We ran r²SCAN on PtGeSe (021) in Pca21, no. 29 (top layer Se, then Pt, Se, half a plane of Ge, Pt and Se, from the bulk band edges) and found that its IP is 5.37 eV. We ran r2SCAN+rVV10 on ordered Mg0.5Hg0.5Se (11-20) in R3m, no. 160 (top layer MgHgSe2, then MgHgSe2, from the bulk band edges) and found that its IP is 5.72 eV. When the (20-1) surface of Ag3P11 in Cm (ending in P over Ag, from the bulk band edges) is calculated with r²SCAN, the IP is 5.02 eV. When RuP3 (100) in P-1, no. 2 (top layer P, then 2 P, from the bulk band edges) is calculated with HSE, the IP is 5.65 eV. When Rb2Nb6VCl18 (11-20) in R-3, no. 148 (top layer half a plane of Cl, then 2 Cl, Cl, Nb, half a plane of Cl and NbCl, from the bulk band edges) is calculated with r2SCAN+U, the IP is 5.40 eV. We ran r²SCAN on the (0001) surface plane of Yb2O2(CN2) in P-3m1, no. 164 (top layer O, then Yb, from the bulk band edges) and found that its IP is 6.24 eV. We ran HSE on the (100) surface of BaNdInO4 in P21/c (ending in O over Ba, from the bulk band edges) (remark: 4f levels left out) and found that its IP is 6.84 eV. We ran r2SCAN+U on ZnGa2VO6 (11-1) in C2/c, no. 15 (top layer ZnO, then Ga, from the bulk band edges) and found that its IP is 6.35 eV. We ran r2SCAN+rVV10 on Ba2GeS4 (001) in Pnma, no. 62 (top layer Ba, then 2 S, from the bulk band edges) and found that its IP is 4.81 eV. We ran r²SCAN on SrAl2O4 (001) in C2, no. 5 (top layer Sr, then O, from the bulk band edges) and found that its IP is 6.24 eV. When AgInSeS (110) in Cc, no. 9 (top layer Ag, then Se, from the bulk band edges) is calculated with r2SCAN+rVV10, the IP is 5.72 eV. When Be2Sn2AsP3 (11-1) in C2, no. 5 (top layer P, then BeSn, from the bulk band edges) is calculated with HSE, the IP is 5.54 eV. We ran HSE on the (11-1) surface plane of La2O2(O2) in C2/m, no. 12 (top layer O, then O and La, from the bulk band edges) and found that its IP is 6.13 eV. When Cu2MoO4 (111) in Fddd, no. 70 (top layer half a plane of Cu, then CuO3, from the bulk band edges) is calculated with r²SCAN, the IP is 5.37 eV. When 6H-perovskite Ba3BiRu2O9 (130) (top layer half a plane of O, then Ba3BiRu2O3, from the bulk band edges) is calculated with r²SCAN, the IP is 4.57 eV. When CsCoCl3·2H2O (100) in Pcca, no. 54 (top layer H, then Cl, from the bulk band edges) is calculated with r2SCAN+U, the IP is 6.86 eV.